Computed values

pristine (111) facet of Ag, ordered monolayer of the phosphonic acid C6H2F5O3P (R-PO(OH)2 → RPO3H* + ½ H2, R = pentafluorophenyl), molecules packed at 3.97 per nm², 2 to a cell / rev-vdW-DF2 / mean number of bonds to the surface: 2.5 per molecule / mean bond length from the molecule's O to the surface's Ag: 2.36 Å
OH-terminated m-HfO₂(001) (7.6 bridging OH nm⁻²), surface Hf atom (bonded to 6 O, and to N of the adsorbate; 1.1 Å below the adsorbate-free surface's top heavy atom; one of 2 alike) beside the adsorbed product of the step O-H* + Ta(NMe2)5 → O-Ta(NMe2)4* + HNMe2, areal coverage of 0.95 per square nanometer / HSE06 ΔSCF on r²SCAN+rVV10 geometries (remark: its lab check passed, but had no case like this; the product may have lower forms; less sure for a transition metal in a compound) / core-level Hf 4f7/2 binding-energy shift (relative to the substrate's own line): -0.21 eV
quartz (SiO₂) (space group P3₂21), hafnium substitutional on silicon complexed with a boron substitutional on silicon, ground-state structure at each charge state q / hybrid DFT (HSE06) (remark: not checked against measurements) / relaxation volume (charge -1, Fermi level at the valence band top): 8.8 Å³ / relaxation volume (charge -1, Fermi level at the conduction band bottom): -8.1 Å³ / slope of the formation energy with tensile biaxial strain in the (001) plane (charge -1, Fermi level at the valence band top): -43 meV/% / slope of the formation energy with tensile strain under uniaxial stress along [100] (charge -1, Fermi level at the valence band top, minimum over orientations): -61 meV/% / slope of the formation energy with tensile strain under uniaxial stress along [100] (charge -1, Fermi level at the valence band top, maximum over orientations): 37 meV/%
bare GaN(10-10) following fluorine adsorption, 6.1 × 10¹⁴ cm⁻² F added, simulation cell with a 0.99 nm² cross-section parallel to the surface / r²SCAN+rVV10 (remark: a rebuilt layer, which a real surface needn't reach) / shift of the vacuum level from the unmodified surface (against the potential deep in the slab): 1.25 eV
OH-terminated amorphous Al₂O₃ (7.2 OH nm⁻²), N atom (bonded to C and W) of intact adsorbed W(NtBu)2(NMe2)2, areal coverage of 0.45 per square nanometer / r²SCAN ΔSCF on r²SCAN+rVV10 geometries (remark: its lab check passed, but had no case like this; one small patch, and a learned potential made the glass; the surface is metastable, as it has a lower form; at best metastable, as a reacted form is lower) / core-level N 1s binding energy (from the vacuum level of the adsorbate-free surface, calibrated to one measured line): 402.75 eV
deprotonation of [Sn(C₆H₄O₂)(OH)₂(H₂O)₂] to [Sn(C₆H₄O₂)(OH)₃(H₂O)]⁻ and H⁺ in aqueous solution, ligand, in any protonation state: catecholate / DLPNO-CCSD(T)/CBS//B3LYP-D4 plus ωB97M-V/SMD solvation with no outer waters and a literature proton hydration energy (remark: the same calculation in ωB97M-V/SMD missed its lab check; the method's mean absolute error on like measurements is 4.4 log units) / pKa at 25 °C: 2.9
CuCl(110) surface, reaction Cu(CNCH3)* + Cl* → Cu vacancy + CuCl(CNCH3)(g) at a top Cu atom (originally bonded to 3 Cl), simulation cell with a 1.60 nm² cross-section parallel to the surface / r²SCAN+rVV10 (remark: not checked against measurements; the whole slab distorted, so it may not be the real surface) / desorption energy of the etch product: 1.80 eV
AlN(10-10) surface with one terminal Al-F bond per top-layer Al and one terminal N-H bond per top-layer N, etch step *NH + HCl(g) → Cl (on 1 Al) + *NH-H (HCl splitting its H-Cl bond), computational cell spanning 0.93 nm² in the surface plane / r²SCAN+rVV10 / theoretical gap of the thin slab with its surface states (before the step): 5.27 eV / theoretical gap of the thin slab with its surface states (at the transition state): 5.27 eV